Computed values

HgZnS2 (space group R3m)
functional: GGA-PBE
electron band mass: 0.06 m₀

BaLi4NaSi2 (space group P21/m, monoclinic), 2/2 superlattice
functional: GGA-PBE
remark: doubtful
DOS within ~0.4 eV of EF: 0.431 states/eV per atom

Al8CoNi3 (space group C2/m, monoclinic)
functional: MACE-MPA-0 (machine-learned potential)
Debye characteristic temperature from elastic data: 462.2 K

SnBiSbTe4, sheet, two layers, turned 180°, Te over Bi
functional: LDA
binding energy per unit area between the two layers: 0.319 J m-2

Fe2NiPt (space group Pmmm, orthorhombic)
functional: GGA-PBEsol
computed energy band gap: 0.00 eV

Co3FeNi3Ru (space group Pmm2, orthorhombic), 2/2 superlattice
functional: GGA-PBE
magnetic moment per atom: 1.28 μB per atom

Au2CuPdIn3Sn (space group Pm), 2 + 2 superlattice
functional: PET-OMAD-S (machine-learned potential)
ΔEf: -0.22 eV/atom

B2FeNi (space group Pmc21, orthorhombic)
functional: GGA-PBEsol
average volume per atom: 7.7 Å³/atom

S2SnTa (space group P63/mmc, hexagonal)
functional: WC
DOS within ~0.4 eV of EF: 0.295 states/eV per atom

NTa (space group I41md, tetragonal)
functional: GGA-PBEsol
ΔEf: -1.33 eV/atom
experiment: NTa (phase not stated): formation enthalpy -252.3 kJ/mol (298 K)

C2TaV (space group P-6m2, hexagonal)
functional: SevenNet-l3i5 (machine-learned potential)
bulk modulus: 222 GPa

BrClNi, nanosheet, parallel bilayer, Cl-on-Ni stacking
functional: MACE-MPA-0+D3(BJ) (machine-learned potential)
binding energy per unit area between the two layers: 0.224 J m-2